At the DFT (LDA) level, Sn4SSe3 (space group Pmmm) (remark: doubtful: it includes the strain energy of another functional's geometry) shows an E_f of -0.40 eV/atom.
According to r2SCAN+D4, tetragonal AcInO₄Sr (space group I4mm) (remark: doubtful: it includes the strain energy of another functional's geometry) has an E_f of -2.83 eV/atom.
According to DFT-PBEsol, monoclinic ordered Y₂In₀.₅Ga₀.₅N₃ (space group P2/m) has an E_f of -1.18 eV/atom.
According to DFT (LDA), rhombohedral Bi₂Zr₃ (space group R-3m) has an E_f of -0.33 eV/atom.
According to PET-MAD-S 1.6 (machine-learned potential), rhombohedral ordered Mg₀.₅Cd₀.₂₅Zn₀.₂₅Se (space group R3m) has an E_f of -1.13 eV/atom.
According to DFT-r2SCAN, rhombohedral CuGaNi₃Zr (space group R3m) has an E_f of -0.36 eV/atom.
At the vdW-DF level, monoclinic Hf₂ReS₄Se₄Ta (space group C2/m) (remark: doubtful: it includes the strain energy of another functional's geometry) shows an E_f of -1.02 eV/atom.
According to SOGGA, InSiS3 (space group P-31m) (remark: doubtful: it includes the strain energy of another functional's geometry) has an E_f of -0.61 eV/atom.
At the DFT-HSE06 level, Sn2PbSi (space group P-6m2) shows an E_f of 0.23 eV/atom.
According to DFT-HSE06, SbInS3 (space group R3c) has an E_f of -0.39 eV/atom.
At the PBEsol+D3(BJ) level, tetragonal CuIn₃P₂S₂ (space group P-4m2) shows an E_f of -0.35 eV/atom.
At the MS-B86bl level, YGaAl2 (space group P4/mmm) shows an E_f of -0.46 eV/atom.
According to PBEsol+SOC, tetragonal Al₂SiTi (space group I-4m2) has an E_f of -0.46 eV/atom.
At the DFT-PBEsol level, rhombohedral ordered In₀.₆Al₀.₄P₀.₄Sb₀.₆ (space group R3m) shows an E_f of -0.13 eV/atom.
At the PET-MAD-S 1.6 (machine-learned potential) level, trigonal Hf₃S₃Se₂Te (space group P3m1) (remark: doubtful: it includes the strain energy of another functional's geometry) shows an E_f of -1.59 eV/atom.
According to DFT-PBEsol, monoclinic Cd₂MgO₃ (space group Cc) has an E_f of -1.55 eV/atom.